Computed values

| formula | symmetry | system | experiment | method | remark | average electron effective mass [m₀] |
|---|---|---|---|---|---|---|
| orthorhombic MgZn4Se4Te | Imm2, No. 44 | -3.6% biaxial strain parallel to (001) | - | DFT-PBEsol | - | 0.11 |
| 3R-MoS2 | R3m, No. 160 | shear strain of +4.5% between the [1-100] and [0001] directions | MoS2 (P63/mmc): electron mass = 0.85 m_e (approximate, electron-doped surface layer, density of order 1e13 cm-2, ARPES) | r²SCAN+D3(BJ) | doubtful | 0.67 |
| C22F14 | P21/c | -2% biaxial strain in the (010) plane | - | rVV10 | - | 2.27 |
| triclinic SrAgAuSiTe3Se | P1, No. 1 | - | - | DFT-PBEsol | doubtful | 0.79 |
| 2H-WSe2 | - | shear strain of +3.38% between the [1-100] and [11-20] directions | - | DFT (LDA) | doubtful | 0.44 |
| rhombohedral MgCdZn2O4 | R3m, No. 160 | - | - | DFT-PBEsol | - | 0.13 |
| Sn4Se3Te | - | two-dimensional crystal, isotropic in-plane strain of +2.25% | - | HSE12s | - | 0.18 |
| tetragonal AgBiTe2 | I-42d, No. 122 | - | - | TM | - | 0.57 |
| orthorhombic BaCaMg4P4 | Cmmm, No. 65 | - | - | DFT-PBEsol | - | 0.28 |
| Mo2S2SeTe | - | two-dimensional crystal, isotropic in-plane strain of +0.8% | - | MGGAC | - | 0.53 |
| tetragonal Ga2Al4P3Sb3 | P-4m2, No. 115 | -1.2% biaxial strain parallel to (001) | - | DFT-PBEsol | - | 0.14 |
| rhombohedral NaRhS2 | R3m, No. 160 | - | - | DFT-PBEsol | - | 0.33 |